## bare amorphous InGaZnO4, C atom (in CH3; bonded to 3 H, and to 2 Zn of the surface) of the adsorbed product of the step AlMe2* → AlMe* + Me* (earlier: AlMe3 monomer dissociates at its bond to Me), coverage 0.86 per nm²
r²SCAN on r²SCAN+rVV10 geometries results
remark: one small patch, and a learned potential made the glass; the product may have lower forms
net Bader charge of the carbon atom in the ground state: -0.56 e
atoms-in-molecules (AIM) charge on C with the core vacancy present and its charge counted: -1.26 e
number of electrons gained by the adsorbate on core-hole formation from Bader analysis, which overestimates the charge transfer: 0.37